We ran r2SCAN meta-GGA on a (100)-oriented surface of orthorhombic Cr2Mn2Ir3Pt intermetallic (space group No. 25) and found that its surface energy σ is 2.15 J m⁻².
We ran r2SCAN meta-GGA on a (111)-oriented surface of C15 ScNi2 (nonmagnetic calculation) and found that its surface energy σ is 2.10 J m⁻².
When a (100)-oriented surface of tetragonal Na2Mg3Pb2 intermetallic (space group No. 132) is calculated with r2SCAN meta-GGA, the surface energy σ is 0.39 J m⁻².
When a (001)-oriented surface of monoclinic bismuth niobium rhenium oxide (BiNbReO6) (space group No. 4) is calculated with r2SCAN meta-GGA, the surface energy σ is 0.86 J m⁻².
We ran r2SCAN+rVV10 on a (112)-oriented surface of tetragonal CoZn2Sn intermetallic (space group No. 136) (nonmagnetic calculation) (remark: perhaps lowered by a distortion) and found that its surface energy σ is 1.33 J m⁻².
When the (10-12) surface of Ca2La3V3O13 (space group P63/m) is calculated with r2SCAN meta-GGA, the surface energy σ is 0.79 J m⁻².
When a (11-21)-oriented surface of hexagonal LaPtIn intermetallic (space group No. 189) (alternative slab cut) is calculated with r2SCAN meta-GGA, the surface energy σ is 1.06 J m⁻².
We ran r2SCAN meta-GGA on the (011) surface of Al2CO (space group Pna21) (remark: may be polar) and found that its surface energy σ is 2.00 J m⁻².
When a (11-20)-oriented surface of rhombohedral VBN2 (space group No. 160) is calculated with r2SCAN meta-GGA, the surface energy σ is 2.19 J m⁻².
We ran r2SCAN+rVV10 on the (100) surface of TeSe2 (space group C2) and found that its surface energy σ is 0.20 J m⁻².
When a (114)-oriented surface of orthorhombic technetium nickel boride (TcNi2B2) (space group No. 47) (nonmagnetic calculation) is calculated with r2SCAN meta-GGA, the surface energy σ is 2.20 J m⁻².
We ran r2SCAN+rVV10 on a (100)-oriented surface of tetragonal silver arsenide (AgAs3) (space group No. 122) and found that its surface energy σ is 0.43 J m⁻².
We ran r2SCAN meta-GGA on a (112)-oriented surface of perovskite CaNbO3 and found that its surface energy σ is 1.43 J m⁻².
When the (100) surface of YCoSi2 (space group Cmcm) (no spin) is calculated with r2SCAN meta-GGA, the surface energy σ is 1.77 J m⁻².
We ran r2SCAN meta-GGA on a (211)-oriented surface of orthorhombic Zr4PtGa3 intermetallic (space group No. 38) and found that its surface energy σ is 1.62 J m⁻².
We ran DFT (PBEsol) on a (10-10)-oriented surface of hexagonal ZrTiVMn3 intermetallic (space group No. 186) (nonmagnetic calculation) and found that its surface energy σ is 2.83 J m⁻².
We ran r2SCAN meta-GGA on a (210)-oriented surface of tetragonal ReMn2GeC (space group No. 123) (remark: perhaps lowered by a distortion) and found that its surface energy σ is 1.35 J m⁻².
When a (102)-oriented surface of tetragonal Be3SiB2 (space group No. 137) is calculated with r2SCAN meta-GGA, the surface energy σ is 1.45 J m⁻².
When a (112)-oriented surface of orthorhombic CaBe(CO3)2 (space group No. 20) is calculated with r2SCAN meta-GGA, the surface energy σ is 0.54 J m⁻².
When a (110)-oriented surface of tetragonal manganese iron palladium boride (MnFe3PdB4) (space group No. 105) is calculated with r2SCAN meta-GGA, the surface energy σ is 2.02 J m⁻².
When a (40-1)-oriented surface of monoclinic Si2B11P (space group No. 8) is calculated with r2SCAN meta-GGA (remark: may be polar), the surface energy σ is 3.00 J m⁻².
When a (201)-oriented surface of orthorhombic NaIn3 intermetallic (space group No. 62) is calculated with r2SCAN meta-GGA (remark: perhaps lowered by a distortion), the surface energy σ is 0.44 J m⁻².
When a (001)-oriented surface of tetragonal vanadium nitride (VN) (space group No. 139) is calculated with r2SCAN meta-GGA (remark: perhaps lowered by a distortion), the surface energy σ is 1.54 J m⁻².
We ran r2SCAN+rVV10 on a (112)-oriented surface of tetragonal AgCu2AsS4 (space group No. 82) (remark: may be polar) and found that its surface energy σ is 0.49 J m⁻².